compound & space group & functional & remark & result \\
\hline
orthorhombic ZnHfO$_3$ & Pca2$_1$, orthorhombic & r²SCAN & - & formation enthalpy -2.9 eV per atom \\
trigonal NiAlGe$_2$ & P3m1, trigonal & r²SCAN & - & calculated density 5.51 g/cm3; energy above the lowest-energy combination of other phases 19 meV atom⁻¹; E$_{coh}$ per atom 4.32 eV per atom; total density of states (TDOS) at E$_F$ 0.21 per eV per atom \\
orthorhombic InVMoF$_6$ & Ima2, orthorhombic & r²SCAN & the magnetic order is undecided & magnetic moment per atom 0.0 μB per atom \\
monoclinic BaSnMoO$_6$ & P2$_1$/m, monoclinic & r²SCAN & - & average volume per atom 18 Å³/atom \\